Calculated properties

- bare W(110) surface, surface W atom (bonded to 10 W, and to Zn of the adsorbate; level with the adsorbate-free surface's top heavy atom; one of 3 alike) beside reacted ZnEt2 (split into C2H5Zn (on W) and C2H5 (on W)), coverage 0.88 per nm²: PBEsol ΔSCF on r2SCAN+rVV10 geometries (remark: its lab check passed, but had no case like this; other products may be lower) core-level W 4f7/2 binding energy (from the Fermi level, calibrated to one measured line) 31.10 eV, core-level W 4f7/2 binding-energy shift (relative to the substrate's own line) -0.29 eV
- amorphous TiO2 with 4.1 OH per nm², reaction O-H* + Ru(tmm)(CO)3 → O-Ru(CO)3(tmm·H)* (Ru(tmm)(CO)3 = tricarbonyl(trimethylenemethane)ruthenium) at a full inhibitor layer of aniline (bound by aniline + OH* → C6H6N* + H2O; 2.7 per nm²), 1.46 nm² cell: rev-vdW-DF2//r2SCAN+rVV10 (remark: not checked against measurements; an unconfirmed saddle; one patch of a glass that a learned potential made) transition-state energy (relative to the separated reactants) 0.89 eV, activation barrier (from the adsorbed state) 1.68 eV, shift of the transition-state energy by the inhibitor (inhibited less uninhibited surface, each at its best site) 0.53 eV
- the reaction CH3CHCHC* → CH3CCHC* + H* on Co(0001): rev-vdW-DF2 (remark: not checked against measurements) reaction energy (each species adsorbed separately) -0.06 eV
- aqueous conversion of [GaCl5]²⁻ (trigonal bipyramidal, singlet) to [GaCl5(H2O)]²⁻ (octahedral, singlet), balanced by liquid water: PBE0-D3(BJ)/SMD//B3LYP-D4 with no outer waters (remark: not checked against measurements) standard Gibbs energy change at 25 °C 28.6 kJ/mol
- amorphous Ga-Zn oxide (Ga:Zn = 2:1), Ga atom (neighbours O at 1.85, 1.86 and 1.92 Å; nearest metal Ga at 3.02 Å; 1.77 Å from the defect) with the most spin in its sphere at an O vacancy (charge +1; the missing O was bonded to 2 Ga and 2 Zn; nearest metals Ga at 1.8 Å, Zn at 2.1 Å, Ga at 2.4 Å, Zn at 2.5 Å and Ga at 3.4 Å): HSE06 on r2SCAN geometries (remark: a learned potential made the glass; this form is never the stable one in HSE06) net s spin on the atom (in its PAW sphere) 0.161 electrons, net p spin on the atom (in its PAW sphere) 0.130 electrons, net d spin on the atom (in its PAW sphere) 0.003 electrons
- dissociative (e,2e) reaction of gas-phase CHFClBr leading to neutral CFClBr and the H⁺ ion: CCSD(T)//ωB97X-D3(BJ) thermochemical threshold energy at 0 K 17.73 eV
- monoclinic ordered Ga0.125Al0.875N (Cm), In replacing Al, an ordered alloy, on the 2a site with 4 N neighbours at a mean 1.90 Å, with the pure elements as reservoirs: rev-vdW-DF2 with HSE06 band edges (remark: not checked against measurements) formation energy with Fermi level in mid gap 3.79 eV, most stable charge with Fermi level in mid gap 0.00 e
- gas-phase dissociative ionization e⁻ + GaF3(NCMe) → GaF3⁺ + MeCN + 2 e⁻, NCMe: acetonitrile: r2SCAN-D4//ωB97X-D3(BJ) (remark: not checked against measurements) thermochemical threshold energy at 0 K 14.68 eV
- amorphous mixed oxide of indium, gallium and zinc in the atomic proportions 1:1:2, O atom (bonded to 1 In, 1 Ga and 1 Zn at 1.82 to 2.06 Å), defect-free, quenched sample 4: HSE06 on r2SCAN geometries (remark: such values missed their lab check; a learned potential made the glass) quadrupole coupling C_Q of ¹⁷O 4.95 MHz
- clean Si(001)-(2×1) under −1.5% biaxial strain, reaction SiH2Cl2(g) → SiH2Cl* + Cl* (dissociative adsorption; the two halves go to the two atoms of one dimer) at whichever two nearby dimer atoms give the lowest path (bare Si and bare Si), 2.29 nm² cell: rev-vdW-DF2//r2SCAN+rVV10 (remark: r2SCAN+rVV10 missed its lab check on barriers) activation barrier (from the adsorbed state) 0.12 eV, transition-state energy (relative to the separated reactants) -0.32 eV, reverse barrier 1.82 eV, overall barrier (largest rise from any state to a later one) 0.12 eV
- gas-phase DEA reaction PtOBr + e⁻ → PtBr⁻ + O: ωB97M-V//ωB97X-D3(BJ) (remark: not checked against measurements; includes a large, rough spin-orbit shift; a ground state's spin is unsure; spin-contaminated) thermochemical threshold energy at 0 K 1.49 eV
- Al (Fm-3m), Mn-O pair (Mn on Al's site and interstitial O), 108-site supercell: PBEsol on rescaled r2SCAN geometries (remark: not checked against measurements; takes r2SCAN's k-mesh correction, which is too large for this functional; may not be converged with the k-mesh) binding energy (of the most stable configuration found, positive if they attract) 0.052 eV
- gas-phase reaction HF + SiH3OSiOSiH3 → SiHF(OSiH3)2, second reactant: a molecular model of a twofold Si, which is a silylene; surface modeled: silica: r2SCAN-D4//ωB97X-D3(BJ) (remark: not checked against measurements) reaction enthalpy at 298 K -318.2 kJ/mol
- quartz (silica) (P3221), Al replacing Si neighboring F replacing O, charge -1, spin 1/2, about C1 symmetry, nucleus: Al with 3 O at 1.71 to 1.73 Å and 1 F at 1.76 Å, part of the defect, 2.97 Å from the atom with the most spin: r2SCAN on HSE06 geometries (remark: this charge is never the stable one) quadrupole coupling eQVzz/h of ²⁷Al 7.30 MHz, net spin on the atom (in its Voronoi cell) 0.041 electrons
- gas-phase dissociative electron attachment e⁻ + HfI(NMe2) → Hf(NMe2) + I⁻: PBE0-D3(BJ)//ωB97X-D3(BJ) (remark: not checked against measurements) thermochemical threshold energy at 0 K 0.75 eV
- interstitial F at the Σ5 (210)[001] symmetric tilt grain boundary in CsCl-type NiAl, 1.36 solute atoms per nm²: r2SCAN + Landauer transport (remark: this method missed its lab check on pure metals' clean boundaries; may not be converged) specific resistance added to the clean boundary's 0.143 fΩ m², specific resistance 0.960 fΩ m², mean electron reflection probability 49.4 %, Landauer conductance per area 0.5146 ×10¹⁵ S/m²